DFT results

1T-TiSe2 (P-3m1), sheet, 3 layers / PBE+D3(BJ) / mean nearest-neighbour (NN) spacing 2.543 Å / thickness between the outermost atoms 14.98 Å / average layer spacing d$_{avg}$ 5.923 Å
monoclinic PtPdNi$_{2}$Si$_{4}$ (Pm) / PBEsol / enthalpy of formation -0.6 eV/atom
calcite (calcium carbonate), neutral Ca vacancy, 40-atom cell / PBEsol / net spin magnetization integrated over the cell 2 μ_B / highest spin moment of any atom 0.131 μ_B
monoclinic In$_{4}$TeSe$_{2}$S (Cm), two-dimensional (2D) nanosheet, 2 layers / HSE06@PBE (remark: doubtful) / electron affinity χ 4.1 eV